r²SCAN predicts that C40 TaSi2 in P6222 has a widest phonon gap of 18 cm-1.
r²SCAN gives Ag1 In4 Mn1 S8 in R3m a widest phonon gap of 8 cm-1.
r2SCAN+U gives FeOsO4 in I41md a widest phonon gap of 24 cm-1.